Simulation summary

Compound, Space group, System, Theory, Remark, Result
ordered Ta0.75Nb0.25, Fm-3m, "titanium substitutional on tantalum (next to 4 Nb and 4 Ta), 1 out of 24", optB88-vdW, -, density of states within about 0.4 eV of the Fermi level 1.372 states/eV per atom
SnPbSeTe, P4/nmm, "(100) face, 8.8-Å-thick slab", r2SCAN meta-GGA, -, mean distance to the nearest neighbour 2.892 Å; distance between the film's outermost nuclei 7.011 Å; shortest distance between two atoms 2.813 Å
bismuth telluride (Bi2Te3), R-3m, "free-standing 2D crystal, 2 ML", r2SCAN+rVV10, -, mean electron mass 0.10 electron masses
α-tin monoxide, -, "neutral tin vacancy defect, O-rich limit, 32-atom supercell", DFT-LDA, -, defect formation energy -0.81 eV
NbSSe, P6_3mc, "free-standing 2D crystal, layer number N = 1", PBE+D3(BJ), doubtful, work function 5.60 eV
LaNiZnSi, Cmmm, "(100) face, 8.3-Å-thick slab", r2SCAN meta-GGA, -, density of states within about 0.2 eV of the Fermi level 0.550 states/eV per atom
HfMoFe2Sb2, R3m, "Y substituting for Hf, 1 in 4", DFT (PBE), -, computed widest gap near the Fermi level 0.331 eV; computed gap between filled and empty levels 0.000 eV
GaScO3, C2/m, "(001) face, 11.7-Å-thick slab", r2SCAN meta-GGA, -, electron affinity 3.92 eV
Al2In2GaAs2Sb3, Pm, -, PET-MAD-S 1.6 (machine-learned potential), -, longitudinal speed of sound in a polycrystal 4.207 km/s; transverse speed of sound in a polycrystal 2.329 km/s; elastic Debye temperature 252.2 K
ordered In0.2Ga0.8P, Imm2, "(100) face, 7.9-Å-thick slab", DFT (PBE), -, ionization potential 5.34 eV
Cu2HfP2, P-3m1, "(0001) face, 12.2-Å-thick slab", DFT (PBEsol), -, work function 4.56 eV
In2GaSb3, P3m1, "neutral In-on-Ga antisite, 24-atom cell, from the pure elements", SevenNet-0 (machine-learned potential), -, defect formation energy 0.01 eV
Pd6Si2Ge, P-6, -, DFT (PBE), -, density of states within about 0.4 eV of the Fermi level 0.228 states/eV per atom; energy of mixing from Pd2Si and Pd2Ge in the P31m structure -14.69 meV/atom
Sr2ZrTiO6, I4/m, "(100) surface, 11.2 Å film", r2SCAN+D3(BJ), -, ionization potential 6.40 eV
MnCo3, Pmmm, "(110) surface, 6.1 Å film", DFT (PBE), doubtful, density of states within about 0.2 eV of the Fermi level 1.211 states/eV per atom
MoSSe, P-3m1, "free-standing 2D crystal, layer number N = 1", PBE+D3(BJ), -, cleavage energy 0.54 J/m²
ZrSnGeSiO8, I-4, -, DFT (PBE), -, volume 10.7 Å³ per atom
Ge2Bi2InGaSe8, -, free-standing 2D crystal, optB88-vdW, doubtful: it includes the strain energy of another functional's geometry, energy of formation -0.33 eV per atom
AlB2-type yttrium diboride, -, "(11-20) face, 11.5-Å-thick slab", optB88-vdW, -, work function 3.17 eV
Eu2AgCuP2, P-6m2, "neutral copper vacancy defect, 24-atom host supercell", DFT (PBEsol), -, density of states within about 0.4 eV of the Fermi level 1.124 states/eV per atom; spin polarisation near the Fermi level 86.04 %; net spin moment of the cell 55.12 μB; largest spin moment on one atom 6.532 μB
HfMoN2, P-6m2, "(11-20) face, 3.6-Å-thick slab", DFT (PBEsol), -, mean distance to the nearest neighbour 2.031 Å; distance between the film's outermost nuclei 2.405 Å; shortest distance between two atoms 2.008 Å
Li2MnCoAs2, P-4m2, "(001) face, 18.7-Å-thick slab", DFT (PBEsol), doubtful, net moment 0.25 μB per atom
Na2BaNBr, P4/mmm, "cadmium substitutional on sodium, with 6.25% cadmium", RPBE, -, density of states within about 0.4 eV of the Fermi level 0.174 states/eV per atom
PtCuAl4, I422, "neutral copper vacancy defect, relative to the pure elements, supercell of 24 atoms", SevenNet-0 (machine-learned potential), -, defect formation energy 0.45 eV